Calculated properties

crystal & space group & functional & result \\
\hline
RhSr$_4$O$_6$ & R$\bar{3}$c & HSE06 hybrid DFT & theoretical band gap 1.47 eV \\
Cu$_{19}$La$_5$P$_{12}$ & P$\bar{6}$2m & r2SCAN meta-GGA & mean atomic volume 15.4 A^3/atom \\
PuTc4As2 & Cmmm & r2SCAN meta-GGA & nearest-neighbour Tc–As distance 2.50 Å; nearest-neighbour Pu–As distance 3.16 Å \\
Ga$_9$Rb$_2$Cs & I$\bar{4}$m2 & r2SCAN meta-GGA & E(VB) − E(VB−1) 0.43 eV \\
Ir$_3$SrSi$_2$ & P6/mmm & r2SCAN meta-GGA & nearest-neighbour Ir–Si distance 2.44 Å; nearest-neighbour Sr–Si distance 3.28 Å \\
Y2RuZn & P4/mmm & r2SCAN meta-GGA & Bader partial charge averaged over Y sites 1.51 e; Bader partial charge averaged over Ru sites -1.86 e; Bader partial charge averaged over Zn sites -1.16 e \\
PtNiHf$_2$ & Amm2 & r2SCAN meta-GGA & density of electronic states at ε$_F$ 0.50 per eV per atom \\
SrLaGe & Pnma & r2SCAN meta-GGA & ⟨V$_{Bader}$⟩(Sr) 22.9 Å³; ⟨V$_{Bader}$⟩(La) 30.3 Å³; ⟨V$_{Bader}$⟩(Ge) 44.1 Å³ \\
Ti$_4$InSe$_8$ & F$\bar{4}$3m & r2SCAN meta-GGA & mean atomic volume 23.4 A^3/atom \\
YMnIrGe2 & I-4m2 & r2SCAN meta-GGA & partial DOS of Y 4d states at E$_F$ per eV and Y atom 0.45; partial DOS of Mn 3d states at E$_F$ per eV and Mn atom 0.33; partial DOS of Ir 5d states at E$_F$ per eV and Ir atom 0.40; partial DOS of Ge 4s states at E$_F$ per eV and Ge atom 0.014; partial DOS of Ge 4p states at E$_F$ per eV and Ge atom 0.16 \\
Zr3TiAs4 & P3m1 & r2SCAN meta-GGA & nearest-neighbour Ti–As distance 2.55 Å; nearest-neighbour Zr–As distance 2.67 Å \\
MgHf3N4 & Pm-3m & r2SCAN meta-GGA & shear elastic modulus 191 GPa; modulus of elasticity in tension 460 GPa; Poisson's ratio (μ) 0.20; ρ 11.3 g/cm3; bulk modulus 260 GPa; universal anisotropy index A^U 0.05 \\
Mo$_2$Ca$_3$Si$_4$O$_{14}$ & C2/c & r2SCAN+U & nearest-neighbour Si–O distance 1.59 Å; nearest-neighbour Mo–O distance 2.04 Å; nearest-neighbour Ca–O distance 2.18 Å \\
NpLi$_7$O$_6$ & R3 & r2SCAN meta-GGA & size of the spin moment per neptunium atom with spin-orbit interaction included 1.60 Bohr magnetons; net μ$_{spin}$ (SOC) 1.78 μB per formula unit \\
Sr2PaNpO8 & P2/m & r2SCAN meta-GGA & electron effective mass along a 2.2 mₑ \\
MnNaBr$_5$ & P$\bar{1}$ & r2SCAN+U+rVV10 & mean atomic volume 27.5 A^3/atom \\